[B2GP-PLYP-D3(BJ)//ωB97X-D3(BJ)] ClO₂⁺ formation from gas-phase ClO₂F (e⁻ + ClO₂F → ClO₂⁺ + F + 2e⁻) (remark: not checked against measurements): Eth (thermochemical, 0 K) = 12.42 eV
[DFT-HSE06] α-quartz SiO₂, complex formed by a vacancy on the O sublattice and a vacancy on the O sublattice (VO–VO), charge +1, spin 1/2, about C1 symmetry, nucleus: O with 2 Si at 1.61 to 1.64 Å, 1.64 Å from the atom with the most spin, the higher in isotropic coupling's size of 2 such (remark: this charge is never the stable one): Np↑ − Np↓ in the atom's PAW sphere = 0.032 electrons
[HISS] oxygen vacancy near the a-HfO₂/a-InGa₃Zn₂O₈ interface, 1.0 Å into the amorphous HfO2 from interface 1, total charge +2, reaction: H in the O vacancy + H on a nearby anion → the vacancy + H2 (remark: one path at one site in one model; the H2 is bound to the site; the reactants have a lower arrangement; not checked against measurements): forward activation energy = 0.74 eV
[B3LYP-D4/C-PCM] second transition state in the aqueous cleavage of the Ta-O bond of TaO(OH)2-OTaO(OH)2 (a cluster model of Ta2O5) by HO2⁻ (keeping its O-O bond), 3 further explicit waters, etchant at 1 mol/L, a path on which the metal first binds the new group; at this point: H transfer: Ta-O bond distance (bond to the leaving group) = 2.180 Å, magnitude of the imaginary wavenumber = 270 1/cm
[r2SCAN+rVV10] bare Cu(111), reaction RuO4 → RuO3* + O* at a full inhibitor layer of ethanol (bound by EtOH → C2H5O* + ½ H2; 4.7 per nm²), 1.48 nm² cell (remark: not checked against measurements; the inhibitors move aside, over an unknown barrier): adsorbed-product state energy with respect to the isolated reactants = -3.15 eV
[r2SCAN+rVV10//rev-vdW-DF2] an adlayer of chd on Ru(10-15), 1.69 nm² cell, chd: 1,3-cyclohexadiene (remark: not checked against measurements; at best metastable in rev-vdW-DF2; a forced packing, past saturation): integral adsorption energy per adsorbate at 4.1 nm⁻² (negative if bound) = -1.62 eV
[HSE06 on r2SCAN geometries] amorphous InGaZnO4, O atom (bonded to 2 In and 2 Zn; 3.08 Å from the defect) at interstitial H (charge -1; as a hydroxyl; nearest metals Ga at 2.2 Å, Zn at 2.3 Å, Ga at 2.7 Å, Ga at 2.7 Å and In at 3.0 Å) (remark: such values missed their lab check; a learned potential made the glass; metals trap two of the electrons, and in HSE06 such forms are almost never as stable as charge +1): ¹⁷O quadrupole coupling constant (C_Q) = 1.99 MHz
[r2SCAN+rVV10] InCl₃ on an a-Al₂O₃ surface with an OH density of 7.2 nm⁻², molecular adsorption, coverage 0.90 nm⁻² (remark: one small patch, and a learned potential made the glass; the surface is metastable, as it has a lower form; a bond of the surface opens): min. d(In–O), adsorbate In to surface O = 2.19 Å, min. d(Cl–Al), adsorbate Cl to surface Al = 2.31 Å, largest In-Cl bond length change upon adsorption = 0.363 Å
[DFT-r2SCAN] N occupying the oxygen site in amorphous 5:1:6 In-Ga-Zn oxide (remark: a learned potential made the glass; not checked against measurements, and a related check on crystals missed): transition energy E(+1/-1), standard deviation over sites = 0.28 eV, standard deviation σ of the site-resolved (+1/-1) charge-state transition levels referenced to the valence-band maximum = 0.28 eV
[PBEsol + Boltzmann transport with electron-phonon scattering] alpha-Zr (remark: the same calculation in r2SCAN missed its lab check on Hall coefficients for a constant mean free path): ordinary Hall coefficient for B ∥ a and ωcτ ≪ 1 at 295 K (RH < 0 for electrons) = -2.15 ×10⁻¹⁰ m³/C, RH (ordinary, B → 0, B ∥ c, T = 295 K, negative if electron-like) = 3.93 ×10⁻¹⁰ m³/C, ordinary ⟨RH⟩ (295 K, B → 0, orientation average) = -0.123 ×10⁻¹⁰ m³/C
[r2SCAN-D4//PBE0-D3(BJ)] gas-phase reaction SiHMe(OEt)2 + H2O → SiMe(OH)(OEt)2 + H2 (remark: not checked against measurements; the barrier from the reactants' complex may be much higher): enthalpy of activation at 298 K (one step, relative to separated reactants) = 110.5 kJ mol⁻¹
[DFT-PBEsol] monoclinic HfO2 [P21/c], H on O's site, threefold O site, charge -1, H relaxed off the site (remark: rough, as an atom is too loosely held to be harmonic): longitudinal spring constant between hydrogen and its nearest hafnium atom among the neighbors of its relaxed and initial positions = 2.6 eV/Å², H–Hf stretching force constant for the 2nd nearest Hf atom among the neighbors of H and of its initial site = 1.6 eV/Å², H–Hf stretching force constant for the 3rd nearest Hf among the neighbors of H and of its initial site = 0.9 eV/Å², longitudinal spring constant between hydrogen and its nearest oxygen atom among the neighbors of its relaxed and initial positions = 1.3 eV/Å², H–O stretching force constant for the 2nd nearest O atom among the neighbors of H and of its initial site = 1.3 eV/Å², H–O stretching force constant for the 3rd nearest O among the neighbors of H and of its initial site = 1.2 eV/Å²